DFT results

| crystal | space group | functional | modulus of rigidity [GPa] | elastic modulus [GPa] |
|---|---|---|---|---|
| triclinic Al6Lu17O36Pd | P1, no. 1 | r2SCAN | 77 | 202 |
| Ba2Pt | R-3m | r²SCAN+rVV10 | 7 | 17 |
| MoSi | P213 | r2SCAN | 128 | 322 |
| monoclinic Ag2CdSe3SnTe | Cm, no. 8 | r²SCAN+rVV10 | 12 | 33 |
| orthorhombic B3Nb2 | Cmcm, no. 63 | r²SCAN+rVV10 | 225 | 537 |
| TiSn7O16 | Pmmm | r²SCAN+rVV10 | 100 | 259 |
| triclinic CuFeO3 | P-1, no. 2 | r²SCAN+U+rVV10 | 52 | 132 |
| monoclinic O5SiSn3 | Cc, no. 9 | r2SCAN | 24 | 57 |
| trigonal V2C (divanadium carbide) | P-3m1, no. 164 | r2SCAN | 102 | 267 |
| triclinic AlN7O2Si5Sr | P1, no. 1 | r2SCAN | 75 | 193 |
| Mg2Rh3Bi | P-3m1 | r2SCAN | 61 | 160 |
| orthorhombic Ba3O7Sr4 | Immm, no. 71 | r2SCAN | 46 | 116 |